non-crystalline Hf16.67Si16.67O66.67, Ru_i, arithmetic mean over sites by hybrid DFT (HSE06) (remark: this method missed its lab check; a learned potential made the glass; often inside a band) -> vertical level position in the gap measured from E_V, charge change +2 to +3 0.14 eV, E_CBM − ε_vert(+2→+3) 5.80 eV
non-crystalline Ge33.33O66.67, O_i, arithmetic mean over sites by hybrid DFT (HSE06) (remark: this method missed its lab check; a learned potential made the glass; only 3 of 6 sites gave a value) -> vertical level position in the gap measured from E_V, charge change 0 to +1 -0.13 eV, E_CBM − ε_vert(0→+1) 5.36 eV